First-principles data

rev-vdW-DF2 run on β-Si3N4(0001) with NH2 and NH coverages of 6.0 and 6.0 nm⁻², band of the symmetric N-H stretch of hydrogen-bonded NH2 bonded to Si (one mode per cell) at the reacting site after the step Ru(dmbd)(CO)3 → Ru(dmbd)(CO)2* + CO (dmbd = 2,3-dimethylbutadiene), supercell cross-section 1.5 nm² (remark: not checked against measurements; the product may have lower forms) finished: I_IR per cell (E ⊥ surface) = 17 km/mol
DFT (PBEsol) run on monoclinic (P21/c) HfO2 with Mg on 6.25% of the cation sites and W on 6.25% of the cation sites, stress-free, one quasi-random Hf28Mg2W2O64 cell (remark: not checked against measurements) finished: energy relative to the polar orthorhombic Pca2_1 phase = -54.5 meV per formula unit
r2SCAN meta-GGA run on amorphous 2:1:1 indium-gallium-zinc oxide, O atom (neighbours Ga at 1.92 Å (which has 5 O), In at 2.06 Å (4 O), Zn at 2.07 Å (4 O), Zn at 2.08 Å (4 O); 3.68 Å from the defect) at an O vacancy holding one H (charge 0; as H on metal; the missing O was bonded to 3 In and 1 Zn; nearest metals In at 2.0 Å, In at 2.1 Å, In at 2.4 Å, Zn at 2.5 Å and Zn at 3.5 Å) (remark: a learned potential made the glass; it may ionize in a larger cell; this form is never the stable one in HSE06) finished: site-projected s spin magnetisation (PAW sphere) = 0.005 electrons, α minus β p-electron population in the atom's PAW sphere = 0.048 electrons
r2SCAN ΔSCF on r2SCAN+rVV10 geometries run on hydroxylated (0001) surface of hexagonal La2O3 with 10.0 OH groups per nm², surface O atom (bonded to 2 La, and to C of the adsorbate; accepting an H bond from O; level with the adsorbate-free surface's top heavy atom) beside intact adsorbed hexafluoroacetylacetone (enol), coverage = 0.83/nm2 (remark: its lab check passed, but had no case like this; one of several forms of this termination; the surface is metastable, as it has a lower form; the substrate's O line converged slowly; a bond of the surface opens) finished: ΔBE_initial(O 1s) vs. substrate peak = 1.40 eV
ωB97M-V/SMD//B3LYP-D4 with 12 explicit outer waters run on Ce(C2H6O7P2)(OH)(H2O)5⁺ (aq), dodecahedral, singlet, ligand bound by 2 phosphoryl O, protonated at alcohol O and phosphoryl O ×2; ligand, in any protonation state: 1-hydroxyethane-1,1-diphosphonate finished: summed IAO partial charge of the outer waters = 0.49 e
HSE06 hybrid DFT run on bixbyite indium oxide [Ia-3], F_i-Zn_In pair, ground-state configuration in each charge state (remark: not checked against measurements) finished: relaxation volume (charge state -1, electron reservoir at the VBM) = 4.4 Å3, relaxation volume in charge state -1 with the Fermi level at the conduction band minimum = -1.5 Å3
r2SCAN meta-GGA run on Mo-for-Si substitution at the Σ5 (310)[001] STGB of fluorite CoSi2, 1 solute atom per 0.89 nm² (remark: not checked against measurements; the fracture surfaces are metastable; the host has moments that may be an artifact) finished: Rice-Wang change in work of separation per solute atom, solute left in its as-cleaved position (negative if embrittling) = 0.63 eV, change in ideal work of separation per area, solute remaining where cleavage leaves it = 0.11 J/m^2, solute segregation energy to the free surface of CoSi2, substitutional bulk reference, no migration to another surface site after cleavage (negative favours segregation) = -0.27 eV
HSE06 hybrid DFT run on zirconium silicate (ZrSiO4) [I41/amd], H_i-F_O pair, charge +1, spin 1/2, about C1 symmetry, nucleus: Zr with 7 O at 2.12 to 2.49 Å and 1 F at 2.35 Å, with the most spin (remark: not checked against measurements; this charge is never the stable one) finished: e²qQ/h (⁹¹Zr) = 54.3 MHz, asymmetry parameter of the electric-field-gradient (EFG) tensor = 0.79
r2SCAN+rVV10//rev-vdW-DF2 run on dissociation of adsorbed SiH2I2 into adsorbed SiH2I and I on the Cl-covered, Si-terminated NiSi2(111) surface (8.7 Cl nm⁻²), cell cross-section 1.15 nm^2 (remark: the same calculation in rev-vdW-DF2 missed its lab check on clean surfaces' barriers; the surface itself rearranges; the barrier may be too high, as the path starts above the reactants' lowest state; the layer rearranges into a higher form than its reference, and a lower one may exist) finished: activation energy from the adsorbed reactant = 2.70 eV
r2SCAN meta-GGA run on Ga-substituted wurtzite Zn0.67Mg0.33O (cation-site fraction 8.33%) with compensating cation vacancies (cation-site fraction 4.17%), zero stress, single Zn26Mg16Ga4O48 SQS, lowest-energy unconstrained switching path found, 48 f.u. reversed (remark: not checked against measurements) finished: transition-state energy for polarization switching, relative to the initial polar state = 17.8 meV per formula unit
r2SCAN meta-GGA run on GaSb (F-43m) with Ge on 3.12% of the Ga sites (5.5×10²⁰ cm⁻³), periodic array of neutral dopants, at the undoped r2SCAN+rVV10 lattice, no spin-orbit coupling (remark: not checked against measurements) finished: ΔE_C on doping, lowest sublevel of the split edge = -0.278 eV, CB-edge spectral weight in the lowest split level = 43 %, shift of the second-lowest split CBM level upon doping = 0.048 eV, unfolding weight of the second CBM sublevel in order of increasing energy = 54 %
r2SCAN meta-GGA run on Ga7AlAs8 [F-43m], point defect N_i, alloy with an ordered atomic arrangement (remark: a lower state may be missing) finished: number of singly occupied orbitals in the +1 charge state = 0.0, number of singly occupied orbitals in the 0 charge state = 1, number of singly occupied orbitals in the -1 charge state = 0.0